Calculated properties

A sheet of SbAsSeTe₂ (on the lattice of SbScSeTe2) was studied in DFT-PBEsol, where its ionization potential equals 4.95 eV.